Calculated properties

compound  symmetry  system  functional  remark  effective mass of electrons [m0]
MoSeTe  P-3m1, #164  isolated sheet, 2 layers  PBEsol  -  0.60
2H-WTe2  P63/mmc  sheet, 2 layers  rVV10  doubtful  0.32
Rb4HCl3  P4/mmm  -  PBEsol  -  0.50
Mg2Cl3Br  P-6m2  -  PBE+D3(BJ)  -  0.37